DFT-r2SCAN gives Chevrel phase ErMo6S8 (10-10) a surface energy of 0.7 J/m2.

the study of adsorption in HSE06 (starting from r2SCAN+rVV10's structures) predicts that the (100) surface of Ag2HgSnTe4 in I-4 has an adsorption energy of CO by HSE06 of -0.25 eV.

r2SCAN+rVV10 gives Sb4 Se3 Te3 in Cm, No. 8 a density of 6.09 g/cm³, an energy above competing phases of 5 meV/atom and a cohesive energy of 2.87 eV/atom.

r2SCAN+rVV10 gives the (081) surface of V5B6 in Cmmm a surface energy of 3.9 J/m2.